Computed values

Crystal; Space group; Case; Theory; Remark; Result
Cd₃Hg₃SSe₅; Cm, monoclinic; -; MACE-MPA-0 (machine-learned potential); -; frequency of the lowest Γ-point optical mode (negative values denote imaginary frequencies) 18.80 cm⁻¹
NaSnCl₃; Pm, monoclinic; -; SevenNet-l3i5 (machine-learned potential); -; frequency of the lowest Γ-point optical mode (negative values denote imaginary frequencies) -47.95 cm⁻¹
Mn2GeI6; P-31m; -; rev-vdW-DF2; -; frequency of the lowest Γ-point optical mode (negative values denote imaginary frequencies) 47.69 cm⁻¹
Sc2Sb4O8BrCl; I4/mmm; -; SevenNet-l3i5 (machine-learned potential); -; frequency of the lowest Γ-point optical mode (negative values denote imaginary frequencies) -82.59 cm⁻¹
Sc₂Co₃Al; P6₃/mmc, hexagonal; -; PBEsol; -; frequency of the lowest Γ-point optical mode (negative values denote imaginary frequencies) 102.0 cm⁻¹
Mg₂NCl; R-3m, rhombohedral; -; PET-OMat-S (machine-learned potential); -; frequency of the lowest Γ-point optical mode (negative values denote imaginary frequencies) 79.56 cm⁻¹
CdZnSSe; R3m, rhombohedral; -; PBEsol; -; frequency of the lowest Γ-point optical mode (negative values denote imaginary frequencies) 46.14 cm⁻¹
Cd₃Hg₂ZnTe₆; P3m1, trigonal; -; PBEsol; -; frequency of the lowest Γ-point optical mode (negative values denote imaginary frequencies) 17.05 cm⁻¹
SrCuBi; P-6m2; -; HSE06; -; frequency of the lowest Γ-point optical mode (negative values denote imaginary frequencies) 71.79 cm⁻¹
Na₄UO₅; I4/m, tetragonal; +2.25% uniaxial strain along [001], other dimensions held; r2SCAN; -; "frequency of the lowest Γ-point optical mode (negative values denote imaginary frequencies) 119.3 cm⁻¹; mean electronic dielectric constant ε∞ 3.285; direction-averaged n(0) 1.812; birefringence n∥ − n⊥ relative to the optic axis 0.092"
Rh3Al4; R-3m; -; SevenNet-l3i5 (machine-learned potential); -; frequency of the lowest Γ-point optical mode (negative values denote imaginary frequencies) 95.45 cm⁻¹
RhCo₄Ga₅; P4/mmm, tetragonal; -; r2SCAN; doubtful; frequency of the lowest Γ-point optical mode (negative values denote imaginary frequencies) 73.77 cm⁻¹
Ag₂UO₄; Cmmm, orthorhombic; -; r2SCAN+D3(BJ); -; frequency of the lowest Γ-point optical mode (negative values denote imaginary frequencies) -36.38 cm⁻¹
RbCaLuF₆; P-6, hexagonal; -; PBEsol; -; frequency of the lowest Γ-point optical mode (negative values denote imaginary frequencies) 64.63 cm⁻¹
PSeO; I4/mmm, tetragonal; -; MACE-MPA-0 (machine-learned potential); -; frequency of the lowest Γ-point optical mode (negative values denote imaginary frequencies) -379.8 cm⁻¹
Ba2ZnMg; Imm2; -; PET-OMat-S (machine-learned potential); -; frequency of the lowest Γ-point optical mode (negative values denote imaginary frequencies) 40.32 cm⁻¹
MoNi₇; Fm-3m, cubic; -; PBEsol; -; frequency of the lowest Γ-point optical mode (negative values denote imaginary frequencies) 115.5 cm⁻¹
C₂₇H₂₀OS₂; P-1, triclinic; -; rVV10; -; frequency of the lowest Γ-point optical mode (negative values denote imaginary frequencies) 22.27 cm⁻¹
C₂₄H₂₂N₂O₄; P-1, triclinic; at 1.5 GPa; PET-OMat-S+D3(BJ) (machine-learned potential); -; frequency of the lowest Γ-point optical mode (negative values denote imaginary frequencies) 51.47 cm⁻¹
AuAlSe₂; R-3m, rhombohedral; -; rev-vdW-DF2; -; frequency of the lowest Γ-point optical mode (negative values denote imaginary frequencies) 55.05 cm⁻¹
GaB₄As₃P₂; R3m, rhombohedral; -; PET-OMat-S (machine-learned potential); -; frequency of the lowest Γ-point optical mode (negative values denote imaginary frequencies) 58.87 cm⁻¹
Ga4SbSe3; I4/mmm; -; MACE-MPA-0 (machine-learned potential); -; frequency of the lowest Γ-point optical mode (negative values denote imaginary frequencies) -50.16 cm⁻¹
Fe₃Zn; Fm-3m, cubic; -; PBEsol; -; frequency of the lowest Γ-point optical mode (negative values denote imaginary frequencies) 186.7 cm⁻¹
V₅MnNi₄; P4/mmm, tetragonal; -; PBEsol; -; frequency of the lowest Γ-point optical mode (negative values denote imaginary frequencies) 60.67 cm⁻¹